Compound; Symmetry; Case; Functional; Result
AlLaTeO6; #149; -; r2SCAN; "direction-averaged CLTE at 300 K (full QHA with r2SCAN) 4.2 ppm/K; proportion of the positive part of the thermal expansion coefficient α at 300 K cancelled by phonons with Grüneisen parameter γ < 0, from the r2SCAN functional 9 %; κ_lat/α_linear (r2SCAN, 300 K) 2.00 MW/m"
NiKF5; #14; -; r2SCAN; formation energy per atom -2.2 eV atom⁻¹
In7SnO12; R-3; -; r2SCAN; theoretical band gap 0.0 eV
Ti4ScC4O(100) slab; #84; -; r2SCAN; surface energy γ 1.9 J/m2
SnZnRu4Ta2; #166; -; HSE06; theoretical band gap 0.4 eV
Be4Sr2BaSi4B4O21; #31; -; r2SCAN; formation energy per atom -3.0 eV atom⁻¹
PbCs2Ge; #73; -; r2SCAN; total magnetic moment per atom 0.0 Bohr magnetons per atom
LaThGe2MoN7; Cmm2; -; HSE06; "theoretical Eg^dir 2.56 eV; theoretical band gap with SOC 2.53 eV; density ρ 6.78 g/cc; decomposition energy (negative if stable) 56 meV per atom"
LiGa2Ge2; I-42d; -; r2SCAN; "Allen-Dynes logarithmic average frequency ωln calculated with the r2SCAN functional 15.7 meV; r2SCAN London penetration depth λL in the clean limit 46 nm; clean-limit coherence length (r2SCAN) 546 nm; superconducting gap variation over the Fermi surface (r2SCAN) 13 %; r2SCAN product λ⟨ω²⟩ of EPC constant and mean square phonon frequency 213 meV²"
Ni2PtSb; I4/mmm; -; r2SCAN; "density ρ 12.74 g/cc; decomposition energy (negative if stable) 105 meV per atom; cohesive energy of the solid 4.50 eV atom⁻¹; electronic density of states at the Fermi level N(EF) 0.65 per eV per atom"
PdCu2O3; #66; temperature: 300; Boltzmann equation in PET-MAD, on a structure that the potential relaxed and DFT didn't; "coherence (tunnelling) conductivity normalised to total κL at 300 K (BTE, MLIP force constants) 2.05 %; four-phonon scattering fraction for heat-carrying phonons at 300 K (BTE, MLIP) 9.3 %; κ-weighted median phonon MFP (MLIP, BTE, 300 K) 85.0 nm; lattice thermal conductivity κa at 300 K (Boltzmann transport, ML potential) 32.43 W/(m·K); κ_lat along the b axis at 300 K from the phonon Boltzmann equation with a machine-learned potential 23.19 W/(m·K); lattice contribution to the c-axis thermal conductivity at 300 K from Boltzmann transport theory with a machine learning potential (MLP) 28.99 W/(m·K)"
NiK2F6; #164; -; HSE06; theoretical Eg^dir 4.47 eV